compound & system & theory & remark & ⁷¹Ga QCC (C_Q) [MHz] & η (EFG) \\
\hline
amorphous In-Ga-O with In:Ga = 1:5 & Ga atom (with a share of the trapped electrons; neighbours O at 1.88, 1.97 and 2.02 Å; H at 1.71 Å; nearest metal In at 2.59 Å; 1.71 Å from the defect) at an O vacancy holding one H (charge -1; as H on metal; the missing O was bonded to 3 Ga; nearest metals Ga at 1.8 Å, Ga at 1.9 Å, Ga at 2.2 Å, Ga at 3.3 Å and Ga at 3.9 Å) & LAK on r²SCAN geometries & such values missed their lab check; a learned potential made the glass; metals trap two of the electrons, and in HSE06 such forms are almost never as stable as charge +1 & 16.1 & 0.74 \\